compound  symmetry  case  functional  remark  result
SiH on Mo(110)  -  surface cell area 1.12 nm²  rev-vdW-DF2  the surface itself rearranges  work function at an adsorbate density of 15.2 nm⁻² 4.29 eV; adsorbate Bader charge, averaged over the adlayer, at 15.2 adsorbates/nm² -0.11 e
Rh  Fm-3m  free-standing 1.1 nm thick (111) film, 5 atomic layers, with 8 O atoms/nm² adsorbed in an ordered layer on the top face  RPBE on rescaled r²SCAN geometries  this method missed its lab check on elements' work functions  work function Φ averaged over both faces 5.43 eV
atomic H adlayer on Si-terminated Mo3Si(110)  -  surface cell area 1.35 nm²  rev-vdW-DF2  at best metastable in rev-vdW-DF2  work function at an adsorbate density of 20.7 nm⁻² 4.75 eV; adsorbate Bader charge, averaged over the adlayer, at 20.7 adsorbates/nm² -0.42 e
N1 Ta1  P-6m2  freestanding 1.3-nm-thick (0001)-oriented thin film, 9 atomic layers, symmetric Ta termination  r2SCAN meta-GGA  this method missed its lab check on elements' work functions; magnetic here, unlike the bulk, perhaps spuriously  work function Φ 5.14 eV
bare ruthenium(0001)  -  full inhibitor layer of dichlorodimethylsilane (bound by SiMe2Cl2 → SiC2H5Cl2* + ½ H2), grafting density 2.5 molecules/nm², 1.57 nm² simulation cell  r²SCAN+rVV10  a denser layer of further products may form; a molecule has in effect broken  Φ 3.64 eV
an adlayer of OH on Al/Sc-terminated Al3Sc(111)  -  1.16 nm² cell  rev-vdW-DF2  -  work function at an adsorbate density of 10.3 nm⁻² 2.62 eV; adsorbate Bader charge, averaged over the adlayer, at 10.3 adsorbates/nm² -0.89 e; work function at an adsorbate density of 13.8 nm⁻² 2.89 eV; adsorbate Bader charge, averaged over the adlayer, at 13.8 adsorbates/nm² -0.87 e
layer of atomic carbon adsorbed on the silicon-terminated (10-11) face of hexagonal MoSi2  -  surface cell area 1.07 nm²  rev-vdW-DF2  the surface itself rearranges  work function at an adsorbate density of 3.7 nm⁻² 4.62 eV; adsorbate Bader charge, averaged over the adlayer, at 3.7 adsorbates/nm² -2.28 e; work function at an adsorbate density of 5.6 nm⁻² 4.95 eV; adsorbate Bader charge, averaged over the adlayer, at 5.6 adsorbates/nm² -2.28 e; work function at an adsorbate density of 7.5 nm⁻² 4.60 eV; adsorbate Bader charge, averaged over the adlayer, at 7.5 adsorbates/nm² -2.19 e
Ir(100) surface carrying 3.4 adsorbed hydrogen atoms per nm², with no termination before adsorption  -  1.18 nm² surface cell  RPBE//r²SCAN+rVV10  r2SCAN+rVV10 missed its lab check on level shifts  Φ 5.36 eV; modification-induced work function change, ΔΦ -0.04 eV